DFT results

HSE06 run on chlorine substituting for oxygen in amorphous indium gallium oxide with In:Ga = 3:1, at an O site originally bonded to Ga at 1.81 Å, Ga at 1.99 Å, In at 2.10 Å (remark: a learned potential made the glass; not checked against measurements; one site in one model) finished: Fermi level, counted upwards from the conduction band minimum, at which the ion takes two electrons and parts into a neutral O vacancy and a distant ion (charge +1) = 0.54 eV
HSE06 run on Cl_O in amorphous In-Ga-Zn-O (In:Ga:Zn = 2:1:2), at an O site originally bonded to Zn at 2.03 Å, Zn at 2.08 Å, In at 2.11 Å, In at 2.25 Å (remark: a learned potential made the glass; not checked against measurements; one site in one model; a lower form exists; includes a lasting rearrangement of the glass) finished: Fermi level, counted upwards from the conduction band minimum, at which the ion takes two electrons and parts into a neutral O vacancy and a distant ion (charge +1) = 0.73 eV
r²SCAN run on fluorine incorporated in place of oxygen in a low-density amorphous InGaZnO4 network (mass density 4.75 g/cm³), at an O site originally bonded to Ga at 1.80 Å, Zn at 1.91 Å, Zn at 2.10 Å (remark: a learned potential made the glass; not checked against measurements; one site in one model) finished: Fermi level, counted upwards from the conduction band minimum, at which the ion takes two electrons and parts into a neutral O vacancy and a distant ion (charge +1) = 0.36 eV
HSE06 run on chlorine substituting for oxygen in amorphous gallium zinc oxide with Ga:Zn = 2:1, at an O site originally bonded to Ga at 1.84 Å, Ga at 1.86 Å, Ga at 1.87 Å (remark: a learned potential made the glass; not checked against measurements; one site in one model) finished: Fermi level, counted upwards from the conduction band minimum, at which the ion takes two electrons and parts into a neutral O vacancy and a distant ion (charge +1) = -0.59 eV
DD-PBE0 run on Cl_O in amorphous In-Ga-Zn-O (In:Ga:Zn = 4:1:1), at an O site originally bonded to Zn at 2.02 Å, In at 2.16 Å, In at 2.16 Å, In at 2.39 Å (remark: a learned potential made the glass; not checked against measurements; one site in one model) finished: Fermi level, counted upwards from the conduction band minimum, at which the ion takes two electrons and parts into a neutral O vacancy and a distant ion (charge +1) = 0.38 eV
HSE06 (relaxed in HSE06) run on chlorine substituting for oxygen in amorphous Ga2O3, at an O site originally bonded to Ga at 1.86 Å, Ga at 1.86 Å, Ga at 1.91 Å (remark: a learned potential made the glass; not checked against measurements; one site in one model) finished: Fermi level, counted upwards from the conduction band minimum, at which the ion takes two electrons and parts into a neutral O vacancy and a distant ion (charge +1) = -0.54 eV
DD-PBE0 run on fluorine substituting for oxygen in amorphous indium gallium oxide with In:Ga = 1:2, at an O site originally bonded to Ga at 1.90 Å, Ga at 1.90 Å, Ga at 1.97 Å, In at 2.54 Å (remark: a learned potential made the glass; not checked against measurements; one site in one model) finished: Fermi level, counted upwards from the conduction band minimum, at which the ion takes two electrons and parts into a neutral O vacancy and a distant ion (charge +1) = 0.03 eV
HSE06 (relaxed in HSE06) run on fluorine substituting for oxygen in amorphous gallium zinc oxide with Ga:Zn = 1:1, at an O site originally bonded to Ga at 1.85 Å, Ga at 1.86 Å, Ga at 1.87 Å (remark: a learned potential made the glass; not checked against measurements; one site in one model) finished: Fermi level, counted upwards from the conduction band minimum, at which the ion takes two electrons and parts into a neutral O vacancy and a distant ion (charge +1) = -0.33 eV